With DFT (PBEsol), we obtain for monoclinic VPtTe4 (space group P2/m, #10) (biaxially strained by -2.4% in the (001) plane) a volume of 24.3 Å³ per atom.
Calculations on CaLa2TiO6 (space group P21/c) (+0.75% uniaxial strain along [010]) with DFT-LDA yield an energy relative to the unstrained cell of 0.345 meV/atom and a uniaxial stress, positive in tension of 1.128 GPa.